First-principles data

crystal & case & functional & remark & result \\
\hline
an O vacancy in amorphous In-W oxide (In:W = 14:1) & mean over sites & HISS & a learned potential made the glass; leaves out levels buried in the valence band, so may be too shallow; some of its traps are shallow in r2SCAN, and may ionise in a larger cell & filled Kohn-Sham defect level relative to the conduction band minimum (charge 0) -1.31 eV \\
bare Ni(111) surface & ordered monolayer of the sulfonic acid C4H10O3S (R-SO3H → RSO3* + ½ H2, R = butyl), 4.81 molecules/nm², 1 per cell & rev-vdW-DF2 & this kind of calculation missed its lab check; such changes were mostly too negative & change in work function on coating -0.66 eV \\
one Ga atom on free-standing monolayer 1H-WSe2 with O in place of one Se of the upper face & where it lands from below & r2SCAN+rVV10 & this method missed its lab check & height above the sheet's mid-plane -3.58 Å \\
copper at the coincidence interface joining Mo(110) to a graphene bilayer & solute density one per 1.12 nm², 16:22 coincidence cell, 6.2° rotation, graphene strained by -0.1% and -2.6% & r2SCAN+rVV10 & the same calculation in r2SCAN missed its lab check; an idealized interface, with no sites tried inside the graphene & Rice-Wang change in the work of separation per solute atom (negative if embrittling) (solute on the Mo fracture surface) 0.03 eV; change in the work of separation per area (solute on the Mo fracture surface) 0.00 J/m² \\
SiH$_{3}$CH$_{3}$* → CH$_{3}$* + SiH$_{3}$* step on Si-terminated tetragonal-phase WSi$_{2}$(112) at an F pre-coverage of 16.9 nm⁻² & in-plane cell area 1.24 nm² & harmonic transition-state theory on rev-vdW-DF2 & this method missed its lab check on clean surfaces' barriers; the layer has a lower arrangement that the search missed; the barrier may be too high, as the path starts above the reactants' lowest state; the surface itself rearranges; counts from the reactant's rearranged layer; the top may be too high, as its layer is in a higher form than the reactant's; may include a further rebuilding of the surface; only an estimate, as no saddle converged & log10 of the reaction probability per collision from the gas (300 °C, if the layer doesn't block it) -52.7 \\
one Zr adatom on H-terminated Ru(0001) with H in every fcc hollow & - & RPBE & the same calculation in r2SCAN+rVV10 missed its lab check on barriers; it may sink or react before it hops & hopping diffusion barrier in the easiest direction 0.523 eV \\
(100) surface of HfF$_{4}$ & ligand transfer F* + HCOOH → HCOO* + HF, which hands HCOO to a top Hf atom (originally bonded to 6 F), surface area of 1.52 nm² per cell & RPBE//r2SCAN+rVV10 & not checked against measurements & adsorption energy before reaction (negative if bound) -0.66 eV; reaction energy (from the separated reactants to the adsorbed products, before desorption) 0.29 eV; reaction energy (from the separated reactants to the separated products, in the surface's lowest form found) 0.35 eV \\
reaction HI* → H* + I* on Si-terminated MnP-type RhSi(011) (axes b < a < c) precovered with 8.8 I per nm² & in-plane cell area 1.58 nm² & r2SCAN+rVV10//rev-vdW-DF2 & the same calculation in rev-vdW-DF2 missed its lab check on clean surfaces' barriers; the layer rearranges into a higher form than its reference, and a lower one may exist; the barrier may be too high, as the path starts above the reactants' lowest state; the barrier may be too low, as DFT didn't follow the whole path & reverse activation barrier from the separately adsorbed products 1.00 eV \\
InGaZnO$_{4}$ (amorphous, low density, 5.24 g/cm³) & Ga atom (neighbours O at 1.84, 1.84 and 1.89 Å; nearest metal Zn at 2.83 Å; 1.85 Å from the defect) with the most spin in its sphere at an O vacancy holding one H (charge 0; as H on metal; the missing O was bonded to 2 In, 1 Ga and 1 Zn; nearest metals Zn at 1.7 Å, Ga at 1.9 Å, In at 2.3 Å, In at 2.6 Å and In at 3.9 Å) & LAK on r2SCAN geometries & not checked against measurements; a learned potential made the glass; the isotropic part lacks core polarization; this form is never the stable one in HSE06 & isotropic ⁶⁹Ga hyperfine coupling 1652 MHz; principal ⁶⁹Ga hyperfine value (smallest in size) 1588 MHz; principal ⁶⁹Ga hyperfine value (middle in size) 1589 MHz; principal ⁶⁹Ga hyperfine value (largest in size) 1779 MHz \\
amorphous In-Ga oxide (In:Ga = 1:5) & Ga atom (bonded to 4 O; 2.24 Å from the defect) at an O vacancy (charge +2; the missing O was bonded to 3 Ga; nearest metals Ga at 1.4 Å, Ga at 2.2 Å, Ga at 2.4 Å, Ga at 3.4 Å and Ga at 3.5 Å) & r2SCAN & not checked against measurements; a learned potential made the glass; the structure isn't a minimum in HSE06; includes a lasting rearrangement of the glass; without the cell's charged background, about 0.2 eV higher per unit of positive charge; with the core hole its sign may differ & initial-state Ga 1s binding-energy shift (relative to its element's mean in the defect-free film) 0.39 eV; initial-state Ga 1s binding-energy shift (relative to the same atom without the defect) 0.36 eV \\
clean W(110) surface & C atom (bonded to 3 H and Si; one of 3 alike) of intact adsorbed trimethyl(pyrrolidino)silane, θ = 0.88 nm⁻² & RPBE ΔSCF on r2SCAN+rVV10 geometries & its lab check passed, but had no case like this & core-level C 1s binding energy (from the Fermi level, calibrated to one measured line) 284.26 eV \\
amorphous In-Ga mixed oxide with a molar In-to-Ga ratio of 3:1 & In atom (neighbours O at 2.03, 2.10, 2.10, 2.20 and 2.34 Å; nearest metal Ga at 3.19 Å; 2.36 Å from the defect) at an O vacancy (charge +2; the missing O was bonded to 2 In and 2 Ga; nearest metals Ga at 2.2 Å, Ga at 2.3 Å, In at 2.3 Å, In at 2.4 Å and Ga at 3.6 Å) & LAK ΔSCF on r2SCAN geometries & not checked against measurements; a learned potential made the glass; without the cell's charged background, about 0.2 eV higher per unit of positive charge & core-level In 3d binding-energy shift (relative to its element's mean in the defect-free film) 0.46 eV \\
gaseous AsCl2(NCO) & name: dichloro(isocyanato)arsine & G0W0@ωB97X-D3(BJ)//ωB97X-D3(BJ) & - & binding energy of occupied level 1 (counted from the highest, with levels of like energy grouped) 11.2 eV; binding energy of occupied level 2 (counted from the highest, with levels of like energy grouped) 11.5 eV; binding energy of occupied level 3 (counted from the highest, with levels of like energy grouped) 11.8 eV; binding energy of occupied level 4 (counted from the highest, with levels of like energy grouped) 11.9 eV; binding energy of occupied level 5 (counted from the highest, with levels of like energy grouped) 12.5 eV; binding energy of occupied level 6 (counted from the highest, with levels of like energy grouped) 13.0 eV \\
c-BN & complex of substitutional Mg on the B site and substitutional Be on the B site, energetically preferred configuration in each charge state & DD-r2SCAN & the pair may not be bound; not checked against measurements & relaxation volume (charge -2, Fermi level at the valence band top) 13.2 Å³; relaxation volume (charge -2, Fermi level at the conduction band bottom) 12.0 Å³; slope of the formation energy with tensile biaxial strain in the (001) plane (charge -2, Fermi level at the valence band top, minimum over orientations) -549 meV/%; slope of the formation energy with tensile biaxial strain in the (001) plane (charge -2, Fermi level at the valence band top, maximum over orientations) -496 meV/%; slope of the formation energy with tensile strain under uniaxial stress along [110] (charge -2, Fermi level at the valence band top, minimum over orientations) -286 meV/%; slope of the formation energy with tensile strain under uniaxial stress along [110] (charge -2, Fermi level at the valence band top, maximum over orientations) -228 meV/% \\
MgZnO2 (Pmc21) with Ge on 3.12% of the Mg sites (6.6×10²⁰ cm⁻³) & ordered alloy, periodic array of neutral dopants, at the undoped r2SCAN lattice, no spin-orbit coupling & LAK on r2SCAN geometries & not checked against measurements & theoretical mean energy of the lowest impurity band in the gap (above the valence band edge) 0.23 eV; theoretical bottom of the lowest impurity band in the gap (above the valence band edge) 0.13 eV; theoretical top of the lowest impurity band in the gap (above the valence band edge) 0.32 eV; filling of the lowest impurity band in the gap 100 %; share on Ge of the lowest impurity band in the gap 0.0 %; share on Ge's neighbors of the lowest impurity band in the gap 21 % \\
Al at the Ga site near the GaN(0001) interface with Al$_{2}$O$_{3}$ on top & 3.5 Å into the GaN from interface 1 (Ga-face (0001) GaN against Al$_{2}$O$_{3}$), site bonded to 4 N & TASK & one site in one model; shallow levels aren't counted & stable charge across the gap of GaN 0.00 e \\